First-principles data

CH3NH adsorbed on N/Ti-terminated TiN(100) by rev-vdW-DF2 => shortest N–Ti bond length between adsorbate and surface 1.95 angstrom, longest C-H bond length in the adsorbate 1.11 angstrom, intramolecular C–N bond length of the adsorbed species 1.45 angstrom, intramolecular N–H bond length of the adsorbed species 1.02 angstrom
HF/hydroxylated β-Ga2O3(010) (HF coverage 0.7 nm⁻², initial terminal OH 5.8 nm⁻², initial bridging OH 5.8 nm⁻²), reaction HF(g) → HF(surface, split or whole), lateral cell area of 1.37 nm² by r2SCAN+rVV10 (remark: not checked against measurements) => coverage-averaged reaction energy, 0 → this coverage -1.52 eV